SnGeSi2O8 in Pm was studied in r2SCAN meta-GGA, where its lattice constant a equals 4.354 Å, its lattice constant b equals 2.863 Å, its lattice constant c equals 8.863 Å, its density equals 5.644 g/cm³, its mean distance to the nearest neighbour equals 1.829 Å and its mean distance from Ge to its 6 nearest neighbours equals 1.887 Å.
Within DFT-LDA, neutral interstitial niobium ($\mathrm{Nb_{i}}$) in NbTaAgLiO$_6$ in C2 (30 atoms per supercell) is found to have a net spin moment of the cell of 0.974 μB and a largest spin moment on one atom of 0.359 μB.
A thin film exposing the (001) face of ordered W$_{0.5}$Mo$_{0.5}$ (~13 Å thick ({110} of the parent cubic lattice), outermost Mo replaced by Nb) was studied in PBEsol+SOC, where its work function equals 4.70 eV.
A (001) film of TiSi2 (about 8 Å thick, with Nb for the outermost Ti) was studied in GGA-PBEsol, where its density of states within about 0.2 eV of the Fermi level equals 0.768 states/eV per atom.
PdCoFe$_2$(110) in P4/mmm (d$_{slab}$ = 7.8 Å) was studied in GGA-PBE, where its surface energy equals 1.97 J/m2.
Within GGA-PBE, Se substituting for Cl (site 2 of 3) in Na4AgCl5 in Immm (1 in 15) is found to have a lattice constant a of 4.037 Å, a lattice constant b of 5.681 Å, a lattice constant c of 20.09 Å, a mean distance from the doped site to its 6 nearest neighbours of 2.881 Å and a change in volume per atom of 1.360 %.
The (0001) surface of C40 TaSi2 in P6222 (11.0 Å film) was studied in GGA-PBE, where its mean distance to the nearest neighbour equals 2.595 Å, its distance between the film's outermost nuclei equals 8.996 Å and its shortest distance between two atoms equals 2.539 Å.
Within HSE06 hybrid DFT, TiCs$_2$Cl$_3$Br$_3$(11-20) in R3m (d$_{slab}$ = 11.1 Å) is found to have a computed band gap of 2.92 eV.